Computed values

YGaO3 [Pcca] by MACE-MPA-0+D3(BJ) (machine-learned potential) -> formation energy -2.89 eV per atom
KGaO2 (potassium metagallate) [P6_3/mmc] by LDA -> formation energy -1.99 eV per atom
LaTlSSe [P-6m2] by r2SCAN+rVV10 -> formation energy -1.71 eV per atom
Zn2AgB [R3m] by PBEsol -> formation energy 0.47 eV per atom
Rb3SeO4F [P-43m] by HSE06 -> formation energy -1.74 eV per atom
MgZn6O7 [Imm2] by LDA -> formation energy -1.79 eV per atom
Hf4PtRh [P4/mmm] by r2SCAN -> formation energy -0.72 eV per atom
In2BSb3 [P3m1] by SG4 -> formation energy 0.38 eV per atom
TiNb5C3 [P31m] by r2SCAN -> formation energy -0.65 eV per atom
Ga2AlPSb2 [Imm2] by PBEsol -> formation energy -0.19 eV per atom
NaIrF6 [R-3] by optB88-vdW (remark: doubtful: it includes the strain energy of another functional's geometry) -> formation energy -1.99 eV per atom
Ba3SrAg4Te6 [Cm] by HSE06 -> formation energy -1.23 eV per atom
Ba2Fe2OSe2F2 [I4/mmm] by LDA -> formation energy -2.21 eV per atom
AgPdSn2 [P4/mmm] by PBEsol -> formation energy -0.18 eV per atom
RhNiCuGa [F-43m] by HSE06 -> formation energy -0.43 eV per atom
BaCaF4 [Cmcm] by MS-B86bl (remark: doubtful: it includes the strain energy of another functional's geometry) -> formation energy -3.69 eV per atom